Calculations on an ordered monolayer of the thiol C6HF5S (R-SH → RS* + ½ H2, R = pentafluorophenyl) on bare Mo(110) (2.86 molecules per nm², 1 per cell) with rev-vdW-DF2 (remark: a packing with broken molecules is lower, so the layer may not last) yield an average number of bonds anchoring the adsorbate to the surface of 3 per molecule and an average distance from the adsorbate's S to the surface Mo atoms it is bonded to of 2.49 Å.